At the RPBE on r2SCAN geometries level, Ag on Al's site in Mo3Al (Pm-3n) (remark: not checked against measurements) shows an Ag impurity formation energy, referenced to bulk Ag and bulk Al of 2.48 eV.
At the PBEsol on r2SCAN geometries level, the W(Ir) defect in iridium monosilicide (Pnma) (remark: not checked against measurements) shows a W impurity formation energy, referenced to bulk W and bulk Ir of 1.74 eV.
At the r2SCAN+rVV10 level, one H2 molecule in a-Zr2Al2O7 (guest in the most stable position of one cell, its centre 1.21 Å from the nearest atom of the empty glass, nearest guest–host pair H–Al at 2.09 Å) (remark: not checked against measurements; a learned potential made the glass; bonds of the glass change; for the intact gas, which may also react with the glass) shows an incorporation energy relative to the isolated gas species (negative if bound) of 0.57 eV and a zero-point correction to the dissolution energy of 0.18 eV.
According to optB86b-vdW on r2SCAN geometries, Os on Ti's site in TiSi2 (Cmcm) (remark: not checked against measurements) has an Os impurity formation energy, referenced to bulk Os and bulk Ti of 2.78 eV.
At the optB86b-vdW on r2SCAN geometries level, the Ti(Si) defect in ruthenium monosilicide (Pm-3m) (remark: not checked against measurements) shows a Ti impurity formation energy, referenced to bulk Ti and bulk Si of -0.88 eV.
According to PBEsol on r2SCAN geometries, Ta_i in amorphous Hf41Si11N48 (largest-void insertion with ionic relaxation, mean of the per-site values) (remark: not checked against measurements; a learned potential made the glass) has an E_sol (ref. bulk Ta) of 0.23 eV.
According to RPBE on rescaled r2SCAN geometries, the P(i) defect in cobalt monosilicide (P213) (P replaces Si, displaced Si sits on a Co site, displaced Co goes off-lattice (lowest-energy site), 6 Co/2 Si neighbours, P delivered from PH3 with H2 evolved) (remark: not checked against measurements) has a solution energy E_sol excluding zero-point energy of 5.42 eV and a heat of solution with the ZPE correction calculated in r2SCAN of 5.27 eV.
According to RPBE on r2SCAN geometries, the Fe(C) defect in dimolybdenum carbide (Pbcn) (remark: not checked against measurements) has a solution energy of Fe relative to bulk Fe and diamond of 3.94 eV.